Task: estimate the RPBE on rescaled r²SCAN geometries result for carbon trapped by the titanium vacancy in TiAlN2 (I4_1/amd, #141) (C next to 1 N, one Al atom moved from its own site to a site of Ti, host N displaced off the lattice sites, including the vacancy's formation, C taken from CH4 with release of H2, removed Ti referred to the pure element) (remark: not checked against measurements; a site further from the vacancy may bind it more).
Answer: E_sol (no ZPE) 7.83 eV and energy of dissolution (r2SCAN ZPVE included) 7.33 eV

Task: estimate the r²SCAN result for Fe on Ir's site in IrAl (Pm-3m) (remark: not checked against measurements; the ideal crystal is unstable in this method; may not be converged with the cell's size).
Answer: solution energy of Fe relative to bulk Fe and bulk Ir 0.99 eV

Q: What does r²SCAN give for phosphorus interstitial in amorphous Ta75Si25 (optimized from starting points in the largest free-volume pockets, avg. over sites) (remark: not checked against measurements; a learned potential made the glass)?
A: The E_sol (ref. bulk P) is -1.17 eV.

Task: estimate the optB86b-vdW on r²SCAN geometries result for the point defect Cd_i in MoN (Pnma, #62) (remark: not checked against measurements; the perfect host can distort, which makes this less sure; it pushes an atom of Mo off its site).
Answer: dissolution energy of Cd, referenced to bulk Cd 10.90 eV

Task: estimate the PBEsol on r²SCAN geometries result for the point defect Nb_Ta in Ta4N5 (I4/m, #87) (element-rich limits at μi = μi(pure element) or where a vacancy formation energy reaches zero, other compounds neglected) (remark: not checked against measurements).
Answer: Nb impurity formation energy in the Ta-rich limit, referenced to bulk Nb 0.06 eV and Nb impurity formation energy in the N-rich limit, referenced to bulk Nb -2.78 eV

Task: estimate the r²SCAN result for boron trapped by the aluminum vacancy in PtAl2 (Fm-3m, #225) (B neighbouring 3 Pt and 3 Al, vacancy creation included, B dissolved from rhombohedral α-B, Al removed to its elemental phase) (remark: not checked against measurements).
Answer: E_sol (no ZPE) 2.82 eV

Task: estimate the r²SCAN+rVV10 result for one Kr atom in amorphous-phase Ta2O5 (energetically preferred site in one glass model, centered 2.58 Å from the nearest atom of the unperturbed network, closest approach Kr–O at 2.81 Å) (remark: not checked against measurements; a learned potential made the glass).
Answer: solution energy (relative to the free gas, negative if bound) 0.46 eV and zero-point correction to the dissolution energy 0.02 eV

Task: estimate the RPBE on r²SCAN geometries result for the point defect Zr_Al in ScAl (Pm-3m, #221) (element-rich limits at μi = μi(pure element) or where a vacancy formation energy reaches zero, other compounds neglected) (remark: not checked against measurements).
Answer: Zr impurity formation energy in the Sc-rich limit, referenced to bulk Zr -0.31 eV and Zr impurity formation energy in the Al-rich limit, referenced to bulk Zr 0.55 eV

Q: What does optB86b-vdW on r²SCAN geometries give for the point defect Ga_Si in TiSi2 (Cmcm, #63) (lowest-energy inequivalent site) (remark: not checked against measurements)?
A: The solution energy of Ga relative to bulk Ga and bulk Si is 0.05 eV.

Q: What does PBE0-D3(BJ) on r²SCAN+rVV10 geometries give for one HF molecule in amorphous-phase GeS2 (at one cell's lowest site, centred 3.04 Å from the nearest atom of the undisturbed glass, closest contacts H to S 2.14 Å and H to Ge 3.05 Å) (remark: not checked against measurements; a learned potential made the glass)?
A: The solution energy (relative to the free gas, negative if bound) is -0.41 eV.

Q: What does PBEsol on rescaled r²SCAN geometries give for the point defect C_i in ZrB2 (P6/mmm, #191) (lowest-energy site, C coordinated by 2 B, relative to C in diamond) (remark: not checked against measurements)?
A: The E_sol (no ZPE) is 4.57 eV.

Task: estimate the RPBE on r²SCAN geometries result for the point defect Cr_Nb in NbN (P-6m2, #187) (element-rich limits at μi = μi(pure element) or where a vacancy formation energy reaches zero, other compounds neglected) (remark: not checked against measurements).
Answer: Cr impurity formation energy in the Nb-rich limit, referenced to bulk Cr 1.81 eV and Cr impurity formation energy in the N-rich limit, referenced to bulk Cr -0.10 eV